Computed values

## tetragonal RhCoAl2 [P4/mmm], ε_[100] = +1.5%, uniaxial
GGA-PBE results
lattice constant c: 2.930 Å
density: 7.028 g/cm³
mean distance to the nearest neighbour: 2.535 Å
shortest distance from Al to its first shell of neighbours: 2.535 Å
longest distance from Al to its first shell of neighbours: 2.563 Å
mean transverse strain: -0.358 %

## rhombohedral zinc silicon nitride [R3m], (10-10) biaxial strain, ε = -1.5%
GGA-PBEsol results
lattice constant c: 15.24 Å
density: 4.911 g/cm³
mean distance to the nearest neighbour: 1.771 Å
shortest distance from N to its first shell of neighbours: 1.652 Å
longest distance from N to its first shell of neighbours: 2.053 Å
strain normal to the (10-10) plane: 1.134 %

## tetragonal Sr2TiNbO6 [P4/mmm], (100) biaxial strain, ε = +1.6%
GGA-PBE results
lattice constant c: 8.129 Å
density: 5.206 g/cm³
mean distance to the nearest neighbour: 2.156 Å
shortest distance from Ti to its first shell of neighbours: 1.986 Å
longest distance from Ti to its first shell of neighbours: 2.035 Å
strain normal to the (100) plane: -0.832 %

## tetragonal PbTiN2 [P4/nmm], (100) biaxial strain, ε = -2.4%
r²SCAN results
lattice constant c: 7.444 Å
density: 8.354 g/cm³
mean distance to the nearest neighbour: 2.025 Å
shortest distance from Pb to its first shell of neighbours: 2.354 Å
longest distance from Pb to its first shell of neighbours: 2.354 Å
strain normal to the (100) plane: 2.420 %